{"formula": "clean (110) facet of W", "case": "reaction [C2H3O2]* + MoF6 → F* + [C2H3O2]MoF5* at a full inhibitor layer of acetic acid (bound by AcOH → C2H3O2* + ½ H2; 7.4 per nm²), 1.48 nm² supercell", "xc": "r2SCAN+rVV10", "Bader charge on the reacting W atom in the transition state [e]": 0.16, "Bader charge on the reacting O atom in the transition state [e]": -1.22, "Bader charge on the reacting Mo atom in the transition state [e]": 2.93, "Bader charge on the reacting F atom in the transition state [e]": -0.69}